With r²SCAN, we obtain for an H on metal at an O vacancy holding one H (charge +1) in non-crystalline In–Ga–Zn oxide with [In]:[Ga]:[Zn] = 1:2:1 (remark: such values missed their lab check, which had only other elements; a learned potential made the glass; some sites include a lasting rearrangement of the glass) a ²H NQCC magnitude abs(C_Q), averaged over the 7 sites where it is bonded to 1 In and 1 Ga of 0.073 MHz and a ²H NQCC magnitude abs(C_Q), averaged over the 3 sites where it is bonded to 1 In and 1 Zn of 0.053 MHz.
With LAK on r²SCAN geometries, we obtain for an H on metal at an O vacancy holding one H (charge -1; with two electrons trapped on metals) in non-crystalline In–Ga–Zn oxide with [In]:[Ga]:[Zn] = 2:3:1 (remark: such values missed their lab check, which had only other elements; a learned potential made the glass; some sites may ionize in a larger cell; some sites aren't minima in HSE06; some sites include a lasting rearrangement of the glass; most sites are probably less stable than at charge +1) a ²H NQCC magnitude abs(C_Q), averaged over the 11 sites where it is bonded to 1 In and 1 Ga of 0.070 MHz and a ²H NQCC magnitude abs(C_Q), averaged over the 3 sites where it is bonded to 1 In and 1 Zn of 0.044 MHz.
Calculations on a hydroxyl's H at interstitial H (charge -1; with two electrons trapped on metals) in non-crystalline In–Ga–Zn oxide with [In]:[Ga]:[Zn] = 10:1:1 with LAK on r²SCAN geometries (remark: such values missed their lab check, which had only other elements; a learned potential made the glass; most sites may ionize in a larger cell; some sites aren't minima in HSE06; most sites include a lasting rearrangement of the glass; most sites are probably less stable than at charge +1) yield an absolute ²H quadrupole coupling constant C_Q, averaged over the 8 sites where the attached O is coordinated by 2 In and 1 Zn of 0.247 MHz and an average absolute quadrupolar coupling constant C_Q of H-2, 10 sites with its O bonded to 3 In of 0.250 MHz.
Calculations on an H on metal at an O vacancy holding one H (charge -1; with two electrons trapped on metals) in amorphous In-Ga oxide (In:Ga = 2:1) with r²SCAN (remark: such values missed their lab check, which had only other elements; a learned potential made the glass; most sites may ionize in a larger cell; some sites aren't minima in HSE06; some sites include a lasting rearrangement of the glass; most sites are probably less stable than at charge +1) yield a mean magnitude of the ²H quadrupolar coupling constant C_Q over 23 sites of 0.064 MHz, a lowest absolute value of C_Q(²H) across 23 sites of 0.031 MHz, a max. absolute ²H QCC (C_Q, 23 sites) of 0.095 MHz, a spread (1 s.d.) in the absolute value of the nuclear quadrupole coupling constant C_Q of ²H among 23 sites of 0.019 MHz, a ⟨abs(C_Q)⟩ of ²H over 8 sites bonded to 2 In of 0.054 MHz and a ²H NQCC magnitude abs(C_Q), averaged over the 11 sites where it is bonded to 1 In and 1 Ga of 0.076 MHz.